Computed values

In2TeSe [#166], (11-20)-oriented surface, 6.4-Å-thick slab
functional: LDA
remark: doubtful: it includes the strain energy of another functional's geometry
surface energy γ: 0.50 J/m^2

AgH3NBr [#11], (010)-oriented surface, 14.8-Å-thick slab
functional: r²SCAN
surface energy γ: 0.13 J/m^2

CoMn2V [#225], (110)-oriented surface, 4.0-Å-thick slab
functional: MACE-MPA-0 (machine-learned potential)
surface energy γ: 2.10 J/m^2

Sc5CO5 [#12], (100)-oriented surface, 9.4-Å-thick slab
functional: MACE-MPA-0 (machine-learned potential)
surface energy γ: 2.08 J/m^2

Al5RhRu4 [#83], (101)-oriented surface, 10.8-Å-thick slab
functional: HISS
remark: doubtful: it includes the strain energy of another functional's geometry
surface energy γ: 2.90 J/m^2

In6Mg5Sr [#65], (010)-oriented surface, 7.1-Å-thick slab
functional: GGA-PBEsol
surface energy γ: 0.74 J/m^2

Co2RhNb2 [#127], (100)-oriented surface, 6.7-Å-thick slab
functional: BEEF-vdW
remark: doubtful: it includes the strain energy of another functional's geometry
surface energy γ: 2.66 J/m^2

Hf3N4 [#12], (001)-oriented surface, 10.8-Å-thick slab
functional: HSE
surface energy γ: 1.40 J/m^2

TlMnCl3 [Pnma], (001) surface, 14.4 Å film
functional: HSE
surface energy γ: 0.10 J/m^2

CoPSe [#198], (001)-oriented surface, 11.0-Å-thick slab
functional: GGA-PBEsol
surface energy γ: 1.30 J/m^2

ZnHgBeTe3 [#44], (010)-oriented surface, 8.5-Å-thick slab
functional: LDA
remark: doubtful: it includes the strain energy of another functional's geometry
surface energy γ: 0.45 J/m^2

Cu2Ge3O8 [#12], (110)-oriented surface, 9.7-Å-thick slab
functional: GGA-PBEsol
remark: not the ground state
surface energy γ: 1.02 J/m^2

ZrTi5C6 [C2/m], (010) surface, 9.3 Å film
functional: PET-MAD-S 1.6 (machine-learned potential)
surface energy γ: 3.96 J/m^2

Ta2NbWC4 [R3m], (11-20) surface, 7.8 Å film
functional: N12
remark: doubtful: it includes the strain energy of another functional's geometry
surface energy γ: 3.33 J/m^2

RuRhAl2 [Fm-3m], (110) surface, 4.2 Å film
functional: r²SCAN
surface energy γ: 2.53 J/m^2

MgCd2SSe2 [Imm2], (100) surface, 12.6 Å film
functional: vdW-DF
remark: doubtful: it includes the strain energy of another functional's geometry
surface energy γ: 0.47 J/m^2

AgRuZrSc [#99], (110)-oriented surface, 6.7-Å-thick slab
functional: PET-OMat-S (machine-learned potential)
surface energy γ: 1.32 J/m^2

AlAuNb [#194], (11-20)-oriented surface, 4.4-Å-thick slab
functional: GGA-PBEsol
surface energy γ: 1.59 J/m^2

Zr3ScY2N6 [#12], (010)-oriented surface, 9.8-Å-thick slab
functional: LDA
remark: doubtful: it includes the strain energy of another functional's geometry
surface energy γ: 2.81 J/m^2

Cu3Ag4 [#12], (001)-oriented surface, 15.1-Å-thick slab
functional: r2SCAN+D4
surface energy γ: 1.31 J/m^2

VRb2Cl4Br2 [#139], (101)-oriented surface, 11.5-Å-thick slab
functional: mBEEF
remark: doubtful: it includes the strain energy of another functional's geometry
surface energy γ: 0.03 J/m^2

Pd8Al2Sb [C2/m], (100) surface, 19.8 Å film
functional: BEEF-vdW
remark: doubtful: it includes the strain energy of another functional's geometry
surface energy γ: 1.52 J/m^2

ZnAgYLa [#99], (110)-oriented surface, 10.2-Å-thick slab
functional: r²SCAN
surface energy γ: 0.97 J/m^2

CsPo [#194], (11-20)-oriented surface, 6.2-Å-thick slab
functional: PBEsol+D3
surface energy γ: 0.29 J/m^2